initially clean Si(100)-p(2×2) with buckled dimers after adsorption of 6.8 HBr molecules per nm², simulation cell with a 1.18 nm² cross-section parallel to the surface; r2SCAN+rVV10 (remark: a rebuilt layer, which a real surface needn't reach; this method missed its lab check on level shifts); shift of the vacuum level from the unmodified surface (against the potential deep in the slab): 0.27 eV
bare buckled-dimer Ge(100), p(2×2) cell, following iodine adsorption to 9.4 × 10¹⁴ cm⁻², simulation cell with a 1.28 nm² cross-section parallel to the surface; HSE06//r2SCAN+rVV10 (remark: a rebuilt layer, which a real surface needn't reach; r2SCAN+rVV10 missed its lab check on level shifts); shift of the vacuum level from the unmodified surface (against the potential deep in the slab): 1.15 eV